Within r2SCAN+U, CrSnRuO6 (space group P42nm) is found to have a bulk modulus B of 220 GPa.
Within r2SCAN, the (112) surface of Ta2ZrCaO2N4 (space group P1, triclinic) is found to have an E_surf of 1.4 J/m^2.
W2SnO8 (space group C2/c, monoclinic) was studied in r2SCAN+U with the gap of HSE06, with independent particles, where its film extinction coefficient at 193 nm equals 1.36 and its real part of the film's complex refractive index at 193 nm equals 2.51.
Within r2SCAN+rVV10, the (001) surface of ThSn2N (space group P4/nmm) is found to have an E_surf of 0.8 J/m^2.